crystal & space group & system & functional & remark & result \\
\hline
Sr5AsP7 & Cm, No. 8 & - & PET-OMat-S (machine-learned potential) & - & E_form -0.87 eV/atom \\
sodium lithium titanium sulfide (NaLi3TiS4) & P-43m, No. 215 & - & PET-MAD-S 1.6 (machine-learned potential) & - & longitudinal wave speed c_L in a polycrystal 4.785 km s⁻¹; v_t (polycrystal) 2.628 km s⁻¹; θ_D from the mean sound velocity 307.2 K \\
nickel gallium arsenide (NiGaAs) & F-43m, No. 216 & - & MACE-MPA-0 (machine-learned potential) & - & min. optical phonon freq. at Γ (imag. as negative) 150.0 cm-1 \\
indium gallium phosphide (InGa4P5) & I-4m2, No. 119 & - & GFN1-xTB (tight binding) & - & Hill shear modulus 37.04 GPa; VRH-averaged elastic modulus E 94.77 GPa; C11 126.3 GPa; C12 32.81 GPa; C13 54.61 GPa; C33 107.7 GPa \\
Sr2Ca2IBr7 & Cm, No. 8 & - & HSE06+D3(BJ) & - & computed band gap E_g 5.22 eV \\
ZrNiCuSi2 & I-4m2 & - & SevenNet-l3i5 (machine-learned potential) & - & min. optical phonon freq. at Γ (imag. as negative) 136.7 cm-1 \\
magnesium vanadium oxide (Mg3V2O8) & Cmce, No. 64 & - & LDA & - & volume 10.8 Å³/atom \\
SbGaF6 & R-3, No. 148 & cell parameters taken from SbAlF6 & revTPSS & - & computed minimum direct band gap 4.199 eV \\
Cd5Hg3S8 & P3m1 & -3% biaxial strain in the (0001) plane & r2SCAN & without LO-TO splitting & highest-frequency Γ mode without LO–TO splitting 308 cm-1 \\
intermetallic Nb6IrAl & Pm-3, No. 200 & - & r2SCAN & - & λ 0.645; electron mean free path at room temperature 2.564 nm \\
silver copper silicide (AgCuSi) & P-6m2, No. 187 & - & PBEsol & - & bulk modulus B_0 126 GPa \\
intermetallic Ti2WRu & Fm-3m, No. 225 & - & HSE06 & - & volume 14.9 Å³/atom \\
intermetallic Mo3IrPt2 & P4/mmm, No. 123 & - & rev-vdW-DF2 & - & volume 15.1 Å³/atom \\
BaCu2 & P6/mmm & - & PBEsol & - & electronic density of states near the Fermi level (within about 0.2 eV) 0.429 states/eV per atom; average Fermi velocity 5.305 10⁵ m/s; Hill shear modulus 20.76 GPa; VRH-averaged elastic modulus E 54.10 GPa; C11 78.55 GPa; C12 37.11 GPa \\
LiCd2InTe3Se & Cm, No. 8 & - & r2SCAN & - & E_form -0.73 eV/atom \\
barium strontium telluride (BaSr4Te5) & C2/m, No. 12 & - & MACE-MPA-0 (machine-learned potential) & - & θ_D from the mean sound velocity 205.3 K \\